Computed values

Q: What does r2SCAN+rVV10 give for LaTaON₂ (I2₁2₁2₁, #24)?
A: The mass per unit volume is 9.18 g/cc, the decomposition energy ΔEd (compound minus competing phases) is 24 meV per atom and the E_coh is 7.30 eV per atom.

Q: What does r2SCAN+U give for Y3TiO6 (Cmmm)?
A: The formation enthalpy is -3.5 eV per atom.

Task: estimate the HSE06 result for AgZrNSe (Pmn2₁, #31).
Answer: calculated smallest direct band-gap energy Eg,dir 1.93 eV and calculated energy gap including spin-orbit interaction 1.83 eV

Task: estimate the r2SCAN result for Ta₄Ge (Pnnm, #58).
Answer: formation enthalpy -0.2 eV per atom

Q: What does r2SCAN give for MoMn₂B₄ (Immm, #71)?
A: The cell volume per atom is 9 Å^3/atom.

Q: What does r2SCAN+rVV10 give for Cu2TaNiS4 (P-42m)?
A: The mass per unit volume is 5.15 g/cc, the decomposition energy ΔEd (compound minus competing phases) is 70 meV per atom, the E_coh is 4.88 eV per atom and the N(EF) is 0.05 per eV per atom.

Task: estimate the r2SCAN result for ScFeRh₂ (Fm-3m, #225).
Answer: largest atomic magnetic moment 3.53 Bohr magnetons, magnetisation μ0M 0.90 T, abs(P(EF)) 57 % and energy of the lowest non-ferromagnetic order relative to the ferromagnetic state 123 meV per magnetic atom

Q: What does HSE06 give for YSc3O6 (P21/m)?
A: The calculated energy gap is 4.3 eV.

Task: estimate the r2SCAN+rVV10 result for LaLuTe3 (Pnma).
Answer: mass per unit volume 7.41 g/cc, decomposition energy ΔEd (compound minus competing phases) 31 meV per atom and E_coh 4.96 eV per atom

Q: What does r2SCAN+U give for CuTiO₃ (Cc, #9)?
A: The elastic shear modulus is 54 GPa and the Young modulus is 146 GPa.

Task: estimate the r2SCAN+rVV10 result for Zr₃O₇ (P-1, #2).
Answer: magnetic moment per atom 0.0 μ_B/atom

Q: What does r2SCAN+rVV10 give for Sn₆(S₆)(P₂S₆)₆ (P1, #1)?
A: The mass per unit volume is 2.92 g/cc, the decomposition energy ΔEd (compound minus competing phases) is 8 meV per atom and the E_coh is 3.54 eV per atom.

Task: estimate the r2SCAN result for La₂WO₅ (P-1, #2).
Answer: cell volume per atom 15 Å^3/atom

Task: estimate the r2SCAN+rVV10 result for GaAl₂MoTe₆ (P2/c, #13) (remark: the magnetic order is undecided).
Answer: magnetic moment per atom 0.0 μ_B/atom

Task: estimate the r2SCAN+rVV10 result for the (11-1) surface of Fe₇Ge (C2/m, #12).
Answer: surface energy σ 2.7 J m⁻²

Q: What does r2SCAN+rVV10 give for NaScGeS4 (C2/m)?
A: The formation enthalpy is -1.3 eV per atom.

Task: estimate the r2SCAN+rVV10 result for Hg₄SiO₄ (P1, #1).
Answer: magnetic moment per atom 0.0 μ_B/atom

Q: What does HSE06 give for B₂S₃ (P1, #1)?
A: The calculated energy gap is 3.8 eV.
Experimentally, B2S3 (phase not stated) has a band gap of 3.7 eV.

Task: estimate the r2SCAN result for AlSi₃N₅ (Cmc2₁, #36).
Answer: magnetic moment per atom 0.0 μ_B/atom

Task: estimate the r2SCAN+U result for ZnW₂O₆ (Pmn2₁, #31).
Answer: energy gain of the lowest magnetic state found (collinear or noncollinear) over the trial's own order 0.0 meV per magnetic atom, energy lowering due to spin noncollinearity with the structure frozen 0.0 meV per magnetic atom, stabilisation energy of non-collinear magnetic order with respect to the lowest-energy collinear order 0.0 meV per magnetic atom, stabilisation energy of non-coplanar magnetic order with respect to the lowest-energy planar or collinear order 0.0 meV per magnetic atom, stabilisation of the most favourable collinear or non-collinear magnetic structure with respect to FM 35 meV per magnetic atom and magnetization allowing for noncollinear spins 0.00 T

Task: estimate the r2SCAN result for Sr₃La₂As₄ (R-3m, #166).
Answer: formation enthalpy -1.4 eV per atom

Q: What does r2SCAN+U give for TaWO₅ (P2₁/m, #11) (remark: the magnetic order is undecided)?
A: The largest atomic magnetic moment is 0.37 Bohr magnetons, the magnetisation μ0M is 0.12 T and the energy of the lowest non-ferromagnetic order relative to the ferromagnetic state is 0.0 meV per magnetic atom.

Q: What does r2SCAN+U give for YCu₃Ru₄O₁₂ (Im-3, #204) (remark: the magnetic order is undecided)?
A: The largest atomic magnetic moment is 1.03 Bohr magnetons, the magnetisation μ0M is 0.45 T, the abs(P(EF)) is 100 % and the energy of the lowest non-ferromagnetic order relative to the ferromagnetic state is -5 meV per magnetic atom.

Task: estimate the r2SCAN+rVV10 result for LiHgIn3Sb4 (P-43m).
Answer: cell volume per atom 31 Å^3/atom

Q: What does r2SCAN+rVV10 give for Pd₃InAs₃ (Cmc2₁, #36)?
A: The formation enthalpy is -0.4 eV per atom.

Q: What does r2SCAN give for YbPaO₃ (Pnma, #62)?
A: The E(lowest non-altermagnetic order) − E(lowest altermagnetic order) is -0.8 meV per magnetic atom.

Q: What does r2SCAN+U+rVV10 give for PbTiO2 (P4/mmm)?
A: The formation enthalpy is -1.9 eV per atom.

Task: estimate the r2SCAN+rVV10 result for AlPO₄ (P-4n2, #118).
Answer: mass per unit volume 2.12 g/cc, decomposition energy ΔEd (compound minus competing phases) 31 meV per atom and E_coh 5.97 eV per atom
When AlPO4 (phase not stated) is measured, the density is 2566 kg/m³ (298 K).

Task: estimate the r2SCAN+rVV10 result for FeScAlCrTe₆ (Cm, #8).
Answer: magnetic moment per atom 0.3 μ_B/atom

Q: What does r2SCAN give for CoZn (R-3m, #166)?
A: The elastic shear modulus is 49 GPa and the Young modulus is 133 GPa.

Q: What does r2SCAN+rVV10 give for Zn₂In₂Se₅ (Pc, #7)?
A: The cell volume per atom is 25 Å^3/atom.

Task: estimate the r2SCAN+rVV10 result for HfO₂ (Pnma, #62).
Answer: calculated energy gap 5.3 eV
Experiment gives HfO2 (phase not stated) a band gap of 5.6 eV (approximate, gate dielectric).